Calculated properties

## P-doped a-Ti0.50(Si,Ge)0.50/Si0.5Ge0.5 interface (sample 4, dopant on Si site 1 in layer 1, coordination 2 Ti + 1 Ge + 3 Si)
a tunnelling model on HSE06+SOC results
log10 of the contact resistivity in Ω cm²: -8.84

## Sb_Si in the film at the a-Ti0.50(Si,Ge)0.50/Si0.5Ge0.5 interface (sample 17, site 3, neighbors: 3 Ti, 1 Ge, 2 Si)
a tunnelling model on HSE06+SOC results
log10 of the contact resistivity in Ω cm²: -8.75

## atom of sulfur inserted among 3 Ti, 1 Ge and 3 Si neighbours in a void of the amorphous Ti0.50(Si,Ge)0.50 contact film on Si0.5Ge0.5 (sample no. 10, site no. 3)
a tunnelling model on HSE06+SOC results
log10 of the contact resistivity in Ω cm²: -9.01

## In-on-Si defect in atomic layer 2 (site 1, next to 4 Si atoms) of the Si/amorphous Ti0.33Si0.67 junction, sample 2
a tunnelling model on HSE06+SOC results
log10 of the contact resistivity in Ω cm²: -8.82